Simulation summary

| Crystal | Symmetry | Case | Theory | Remark | Result |
|---|---|---|---|---|---|
| the reaction HF* → F* + H* on Si-terminated Mo3Si(110) precovered with 8.9 F per nm² | - | 1.35 nm² cell | r2SCAN+rVV10//rev-vdW-DF2 | not checked against measurements; the surface itself rearranges | reaction energy E_rxn, non-interacting separate adsorbates -0.48 eV |
| aqueous cleavage of the Si-Si bond of SiH(NH2)2-SiH3 (a cluster model of silicon-rich nitride) by F⁻ | - | 3 additional explicit water molecules, 1 M etchant, associative mechanism | ωB97M-V/SMD//B3LYP-D4 | this method missed its lab check | relative electronic energy of the pre-reactive complex (separated reactants set to zero) -34.8 kJ mol⁻¹; electronic energy of transition state 1 (silicon–fluorine bond formation) referenced to the infinitely separated reactants -29.8 kJ mol⁻¹; electronic energy of the first intermediate (adduct) relative to the separated reactants -46.9 kJ mol⁻¹; electronic energy of TS2 (Si–Si bond cleavage) relative to separated reactants -18.8 kJ mol⁻¹; relative electronic energy of the second intermediate (bond cleaved, new group at the center, separated reactants set to zero) -27.0 kJ mol⁻¹; relative electronic energy of TS3 (H transfer, separated reactants set to zero) 8.5 kJ mol⁻¹ |
| F⁻ attack, with NH4⁺, on the Si-Si bond of SiF2-Si in water, at an edge site of a ten-atom Si cluster capped with H that models a Si(100) surface | - | reactants plus 3 explicit H2O, preformed etchant complex conc. 1 M, associative mechanism | r2SCAN-D4/SMD//B3LYP-D4 | this method missed its lab check; in ωB97M-V/SMD it lies below a neighboring minimum, so is no barrier from that side | relative Gibbs energy of the third transition state (Si-O bond formation, 25 °C, separated reactants = 0) 39.4 kJ mol⁻¹ |
| RuTi | Pm-3m | Ga diffusing by the vacancy mechanism, Ru-substitutional, in a pair with V_Ru, rich limits at Δμi = 0 or zero vacancy formation energy, whichever is reached first, without other compounds | optB86b-vdW on r2SCAN geometries | the same calculation in r2SCAN missed its lab check; an upper bound; diffusion in real samples may be far faster | activation energy for diffusion including vacancy formation in the ruthenium-rich limit 6.61 eV; activation energy for diffusion including vacancy formation in the titanium-rich limit 5.08 eV |
| H interstitial in amorphous In-Ga-Zn-O (In:Ga:Zn = 1:2:1) | - | S3 (171-atom structural model) | HISS + transition-state theory with r2SCAN prefactors | a learned potential made the glass; the activation energy is too high, to judge by measurements | Ea(D) of the defect (q = +1, 100–400 °C) 1.17 eV; log10 of the frequency factor D0 for diffusion in cm²/s, charge +1, 100–400 °C -1.4 |
| tetragonal P42/nmc ZrO2 co-doped with Al on 3.12% of cation sites and H on 1.56% of anion sites | - | zero pressure, one Zr31AlO63H SQS | HSE06 | not checked against measurements | mean electronic dielectric constant 4.71 |
| amorphous InGaZnO4 (cooled at 270 K/ps) | - | O atom (neighbours Zn at 2.09 Å (which has 4 O), In at 2.11 Å (5 O), In at 2.19 Å (6 O), In at 2.22 Å (5 O); 2.65 Å from the defect) at an O vacancy (charge 0; the missing O was bonded to 2 In and 1 Ga; nearest metals Ga at 1.7 Å, In at 2.0 Å, In at 2.5 Å, Zn at 2.9 Å and In at 3.0 Å), 1 eV broadening, energy scale calibrated to ZnO's measured peak | LAK with a full core hole on r2SCAN geometries | not checked against measurements; a learned potential made the glass | O K-edge absorption cross section at the 1st of 4 peaks 0.70 Mb; σ_abs at O K-edge peak 2 of 4 0.82 Mb; absolute height of the 3rd of 4 oxygen K-edge absorption peaks 0.77 Mb; O K-edge absorption cross section at the 4th of 4 peaks 0.74 Mb |
| reaction in which H2O2 keeps its own O–O bond while splitting the Ti–O bond of TiF3–OSi(OH)3 (a cluster model of titanium silicate) in water | - | 3 additional explicit water molecules, 1 M etchant, pathway in which the metal first binds the incoming group | r2SCAN-D4/SMD//B3LYP-D4 | this method missed its lab check; includes the metal's uptake of water; the metal may hold too few waters; forms with a further bridge, which can be much lower, were left out | Gibbs free energy of the fifth transition state (Ti–O bond cleavage) relative to the separated reactants at 25 °C -31.3 kJ mol⁻¹; Gibbs energy ΔG of the post-reactive complex relative to the reactants at infinite separation (25 °C) -49.0 kJ mol⁻¹ |
| CCC adsorbed on Al/Cu-terminated θ-CuAl2(101) | - | - | optB88-vdW//rev-vdW-DF2 | the same calculation in rev-vdW-DF2 missed its lab check; the surface itself rearranges | formation energy relative to CH4(g) and H2(g) 5.67 eV |
| C at the Σ5 (001) twist grain boundary in fcc Ir | - | 1 solute atom per 0.74 nm² | r2SCAN | not checked against measurements | interstitial-solute surface segregation energy, bulk Ir reference, as-cleaved solute position (negative for favorable segregation) -1.97 eV |
| T-phase (P42/nmc) Hf0.5Zr0.5O2 (101) film with 6 layers of metal ions and vacuum on both sides | - | indexed on a 3.6 × 3.6 × 5.2 Å cell, Hf and Zr in alternate planes, with 2 H2O taken up on each face, doped with 1 Si for Hf per 45 Å² cell, dopants in the second cation layer at the face with the higher vacuum level before doping | r2SCAN+rVV10 | not checked against measurements; sensitive to the arrangement of H | mean change on doping in the bond vectors of cation layer 1, counted from the face with the higher vacuum level before doping 0.21 Å; mean change on doping in the bond vectors of cation layer 2, counted from the face with the higher vacuum level before doping 0.30 Å; mean change on doping in the bond vectors of cation layer 3, counted from the face with the higher vacuum level before doping 0.15 Å; mean change on doping in the bond vectors of cation layer 4, counted from the face with the higher vacuum level before doping 0.05 Å; mean change on doping in the bond vectors of cation layer 5, counted from the face with the higher vacuum level before doping 0.02 Å; mean change on doping in the bond vectors of cation layer 6, counted from the face with the higher vacuum level before doping 0.01 Å |
| thermal CoSi2 ALD on Co/Si-terminated CoSi2(110) using Co(iPr-dad)2/SiH2Cl2 cycles | - | doses: 10 Pa for 2 s then 100 Pa for 10 s, with 5 s purges, iPr-dad: 1,4-diisopropyl-1,4-diazabutadiene | a mean-field microkinetic model on rev-vdW-DF2 (worse than guessing on published processes) | this model missed its lab check; the model has no sink for the precursor's carbon, so any that stays limits growth; some by-products' volatility is assumed; saturation is unsure, as dense layers rebuild the surface; no growth of CoSi2, with solid C favoured; that may be false, as this functional puts deposition too far uphill; not yet steady | net growth per cycle (GPC) of Co at 100 °C 0.0097 atoms/nm²; net growth per cycle (GPC) of Si at 100 °C 0.019 atoms/nm²; net growth per cycle (GPC) of Co at 400 °C 0.012 atoms/nm²; net growth per cycle (GPC) of Si at 400 °C 0.024 atoms/nm² |